Computed values

r²SCAN+D3(BJ) run on vysotskite (PdS), Na incorporated on the Pd sublattice (site 1 of 3), doped with 12.5% sodium (remark: doubtful: the moment doesn't fit the electron count, so bands are partly filled on this k-mesh) finished: net μ_spin per cell = 0.880 Bohr magnetons, maximum local spin moment = 0.210 Bohr magnetons
DFT (PBEsol) run on (100) CaPtZnAl₂ surface in I4mm, No. 107, 8.2 Å slab finished: vacuum work function = 3.94 eV
DFT (PBEsol) run on (110) VMo surface in Fd-3m, No. 227, 8.6 Å slab (remark: doubtful) finished: N(E) within ~0.2 eV of E_F = 1.044 states/eV per atom
r2SCAN meta-GGA run on LaYMo₂N₆ in Pm, No. 6 finished: ΔH_mix relative to YMoN₃ (P21/m) and LaMoN₃ (P21/m) = 17.82 meV atom⁻¹
PBEsol+SOC run on AcZn2VN4 in I-42m, neutral Zn-on-N antisite, 32-atom cell finished: net μ_spin per cell = 0.971 Bohr magnetons, maximum local spin moment = 0.538 Bohr magnetons, largest magnitude of the atomic orbital moment μ_L = 0.028 Bohr magnetons
HSE06 hybrid DFT run on CaGe₂O₅ in Pbam, No. 55, Se incorporated on the Ge sublattice (6-fold site), sublattice concentration 1/8 finished: calculated largest gap near E_F = 3.710 eV, calculated energy gap between occupied and unoccupied states = 3.710 eV
PET-OMat-S (machine-learned potential) run on Mg₃Y₂Lu₂Co₂ in P2/m, No. 10 finished: volume per atom = 23.3 Å3/atom
HSEsol run on InSbO₃ in R-3, No. 148, sheet, layer count 2 finished: EA = 2.00 eV
MS-PBEl run on (110) BaYPt₂ surface in P4/mmm, No. 123, 5.0 Å slab finished: vacuum work function = 2.35 eV
PET-OMAD-S (machine-learned potential) run on La₄Au₂Ag₃ in P-3m1, No. 164 (remark: without LO-TO splitting) finished: maximum zone-center phonon frequency (no LO-TO splitting) = 127 cm-1
DFT (PBEsol) run on ZnHfN2 in I-42d finished: calculated largest gap near E_F = 2.077 eV, calculated energy gap between occupied and unoccupied states = 2.077 eV
PBEsol+DMFT run on VMnGaC in P-3m1 finished: maximum long-time d-shell magnetic moment in the paramagnetic phase = 1.900 Bohr magnetons, max. d-shell μ_inst = 2.572 Bohr magnetons